Calculations on mawsonite Cu6Fe2SnS8 ((001) in-plane biaxial strain of +3%) with PBEsol+DMFT (remark: not the ground state) yield a long-time d-shell moment in the paramagnet (maximum over sites) of 2.779 Bohr magnetons and a maximum short-time (τ = 0) d-shell moment of 2.965 Bohr magnetons.
With PBEsol+DMFT, we obtain for tetragonal iron nitride FeN (space group I4/mmm) a long-time d-shell moment in the paramagnet (maximum over sites) of 2.119 Bohr magnetons and a maximum short-time (τ = 0) d-shell moment of 2.616 Bohr magnetons.
Calculations on Ca2CrO4 (space group I4/mmm) (+4.5% shear strain between [110] and [001]) with PBEsol+DMFT yield a long-time d-shell moment in the paramagnet (maximum over sites) of 1.714 Bohr magnetons, a maximum short-time (τ = 0) d-shell moment of 2.269 Bohr magnetons and a quasi-particle mass in units of the bare band mass of 3.374.
Calculations on MgNi2Te3 (space group P6322) with PBEsol+DMFT yield a long-time d-shell moment in the paramagnet (maximum over sites) of 0.233 Bohr magnetons, a maximum short-time (τ = 0) d-shell moment of 1.007 Bohr magnetons and a quasi-particle mass in units of the bare band mass of 1.604.
With PBEsol+DMFT, we obtain for Ti2CrIr2CuGa2 (space group P-4m2) (+0.5% uniaxial strain along [100]) a long-time d-shell moment in the paramagnet (maximum over sites) of 1.447 Bohr magnetons, a maximum short-time (τ = 0) d-shell moment of 2.382 Bohr magnetons and a quasi-particle mass in units of the bare band mass of 2.135.
With PBEsol+DMFT, we obtain for MnBSi (space group P21/m) a long-time d-shell moment in the paramagnet (maximum over sites) of 0.150 Bohr magnetons, a maximum short-time (τ = 0) d-shell moment of 1.838 Bohr magnetons and a quasi-particle mass in units of the bare band mass of 1.287.
With PBEsol+DMFT, we obtain for cubic intermetallic TiNi4Cu (space group F-43m) (at 10 GPa) a long-time d-shell moment in the paramagnet (maximum over sites) of 0.079 Bohr magnetons, a maximum short-time (τ = 0) d-shell moment of 1.623 Bohr magnetons and a quasi-particle mass in units of the bare band mass of 1.455.
Calculations on Pt3Ni (space group P4/mmm) with PBEsol+DMFT yield a long-time d-shell moment in the paramagnet (maximum over sites) of 0.338 Bohr magnetons, a maximum short-time (τ = 0) d-shell moment of 1.063 Bohr magnetons and a quasi-particle mass in units of the bare band mass of 1.305.
With PBEsol+DMFT, we obtain for tetragonal intermetallic Zr2CrAg (space group P4/mmm) ((001) in-plane biaxial strain of -1%) a long-time d-shell moment in the paramagnet (maximum over sites) of 0.570 Bohr magnetons, a maximum short-time (τ = 0) d-shell moment of 2.016 Bohr magnetons and a quasi-particle mass in units of the bare band mass of 1.252.
Calculations on Y3Rh2AuIn3 (space group P-62m) with PBEsol+DMFT yield a long-time d-shell moment in the paramagnet (maximum over sites) of 0.033 Bohr magnetons, a maximum short-time (τ = 0) d-shell moment of 1.169 Bohr magnetons and a quasi-particle mass in units of the bare band mass of 1.026.
With PBEsol+DMFT, we obtain for Pd2S3 (space group R-3m) (at 4.5 GPa) a long-time d-shell moment in the paramagnet (maximum over sites) of 0.029 Bohr magnetons, a maximum short-time (τ = 0) d-shell moment of 1.001 Bohr magnetons and a quasi-particle mass in units of the bare band mass of 1.031.
Calculations on rhombohedral molybdenum selenide Mo3Se4 (space group R-3m) with PBEsol+DMFT (remark: not the ground state) yield a long-time d-shell moment in the paramagnet (maximum over sites) of 2.106 Bohr magnetons and a maximum short-time (τ = 0) d-shell moment of 2.615 Bohr magnetons.
With PBEsol+DMFT, we obtain for cubic perovskite BaNbO3 (+1% biaxial strain in (111), no Poisson relaxation) a long-time d-shell moment in the paramagnet (maximum over sites) of 0.216 Bohr magnetons, a maximum short-time (τ = 0) d-shell moment of 1.491 Bohr magnetons and a quasi-particle mass in units of the bare band mass of 1.256.
With PBEsol+DMFT, we obtain for tetragonal intermetallic Ni4Pt4Cu (space group I4/mmm) ((110) in-plane biaxial strain of +1.5%) a long-time d-shell moment in the paramagnet (maximum over sites) of 0.381 Bohr magnetons, a maximum short-time (τ = 0) d-shell moment of 1.049 Bohr magnetons and a quasi-particle mass in units of the bare band mass of 1.819.
Calculations on tetragonal intermetallic Ta2VPd9 (space group P4/mmm) with PBEsol+DMFT yield a long-time d-shell moment in the paramagnet (maximum over sites) of 3.130 Bohr magnetons and a maximum short-time (τ = 0) d-shell moment of 3.306 Bohr magnetons.
Calculations on trigonal sodium chromium sulfide NaCrS2 (space group P-3m1) (at the lattice parameters of NaCrSe2) with PBEsol+DMFT yield a long-time d-shell moment in the paramagnet (maximum over sites) of 3.170 Bohr magnetons and a maximum short-time (τ = 0) d-shell moment of 3.368 Bohr magnetons.
Calculations on tetragonal intermetallic Co4Ag3 (space group I4/mmm) (at the lattice parameters of Ir4Ag3) with PBEsol+DMFT yield a long-time d-shell moment in the paramagnet (maximum over sites) of 1.316 Bohr magnetons, a maximum short-time (τ = 0) d-shell moment of 1.776 Bohr magnetons and a quasi-particle mass in units of the bare band mass of 4.316.
Calculations on tetragonal aluminum iron nickel carbide AlFeNi2C (space group P4/mmm) with PBEsol+DMFT yield a long-time d-shell moment in the paramagnet (maximum over sites) of 0.916 Bohr magnetons, a maximum short-time (τ = 0) d-shell moment of 1.897 Bohr magnetons and a quasi-particle mass in units of the bare band mass of 2.285.
With PBEsol+DMFT, we obtain for monoclinic Ge1 Mn1 Se4 (space group C2/m) a long-time d-shell moment in the paramagnet (maximum over sites) of 3.026 Bohr magnetons and a maximum short-time (τ = 0) d-shell moment of 3.285 Bohr magnetons.
With PBEsol+DMFT, we obtain for monoclinic intermetallic CoPd3Ni (space group Cm) (at the lattice parameters of Pd3RhNi) a long-time d-shell moment in the paramagnet (maximum over sites) of 1.901 Bohr magnetons and a maximum short-time (τ = 0) d-shell moment of 1.999 Bohr magnetons.
Calculations on Au7AgCoSn3 (space group Imm2) with PBEsol+DMFT yield a long-time d-shell moment in the paramagnet (maximum over sites) of 1.505 Bohr magnetons, a maximum short-time (τ = 0) d-shell moment of 1.796 Bohr magnetons and a quasi-particle mass in units of the bare band mass of 3.747.
Calculations on tetragonal intermetallic Fe6GaTl (space group P4/mmm) ((001) in-plane biaxial strain of -1.5%) with PBEsol+DMFT yield a long-time d-shell moment in the paramagnet (maximum over sites) of 1.865 Bohr magnetons and a maximum short-time (τ = 0) d-shell moment of 2.352 Bohr magnetons.
With PBEsol+DMFT, we obtain for monoclinic titanium manganese sulfide TiMn2S6 (space group C2/m) a long-time d-shell moment in the paramagnet (maximum over sites) of 2.779 Bohr magnetons and a maximum short-time (τ = 0) d-shell moment of 3.078 Bohr magnetons.
With PBEsol+DMFT, we obtain for trigonal vanadium platinum sulfide VPt2S6 (space group P-3m1) a long-time d-shell moment in the paramagnet (maximum over sites) of 1.094 Bohr magnetons, a maximum short-time (τ = 0) d-shell moment of 2.002 Bohr magnetons and a quasi-particle mass in units of the bare band mass of 1.938.
With PBEsol+DMFT, we obtain for orthorhombic intermetallic Ta5CoRu5Pt (space group Imm2) a long-time d-shell moment in the paramagnet (maximum over sites) of 0.302 Bohr magnetons, a maximum short-time (τ = 0) d-shell moment of 1.501 Bohr magnetons and a quasi-particle mass in units of the bare band mass of 1.157.
Calculations on tetragonal nickel selenide Ni4Se (space group I-42m) (at the lattice parameters of Pd4Se) with PBEsol+DMFT yield a long-time d-shell moment in the paramagnet (maximum over sites) of 0.449 Bohr magnetons and a maximum short-time (τ = 0) d-shell moment of 1.017 Bohr magnetons.
With PBEsol+DMFT, we obtain for orthorhombic intermetallic FeRhPt4 (space group Amm2) (at the lattice parameters of FeRhNi4) a long-time d-shell moment in the paramagnet (maximum over sites) of 1.951 Bohr magnetons and a maximum short-time (τ = 0) d-shell moment of 2.417 Bohr magnetons.
Calculations on tetragonal titanium chromium nitride Ti4CrN4 (space group I4/m) with PBEsol+DMFT yield a long-time d-shell moment in the paramagnet (maximum over sites) of 0.914 Bohr magnetons, a maximum short-time (τ = 0) d-shell moment of 2.157 Bohr magnetons and a quasi-particle mass in units of the bare band mass of 1.628.
With PBEsol+DMFT, we obtain for tetragonal intermetallic FeCu2Ga (space group P4/mmm) a long-time d-shell moment in the paramagnet (maximum over sites) of 1.487 Bohr magnetons, a maximum short-time (τ = 0) d-shell moment of 2.122 Bohr magnetons and a quasi-particle mass in units of the bare band mass of 4.155.
With PBEsol+DMFT, we obtain for tetragonal manganese cobalt hafnium silicide MnCoHfSi2 (space group I-4m2) a long-time d-shell moment in the paramagnet (maximum over sites) of 0.571 Bohr magnetons, a maximum short-time (τ = 0) d-shell moment of 1.915 Bohr magnetons and a quasi-particle mass in units of the bare band mass of 1.426.
With PBEsol+DMFT, we obtain for full-Heusler Co2MnGa a long-time d-shell moment in the paramagnet (maximum over sites) of 3.241 Bohr magnetons and a maximum short-time (τ = 0) d-shell moment of 3.463 Bohr magnetons.
Calculations on orthorhombic intermetallic FePtNi4 (space group Cmmm) (+4.5% biaxial strain in (100), no Poisson relaxation) with PBEsol+DMFT yield a long-time d-shell moment in the paramagnet (maximum over sites) of 2.792 Bohr magnetons and a maximum short-time (τ = 0) d-shell moment of 2.949 Bohr magnetons.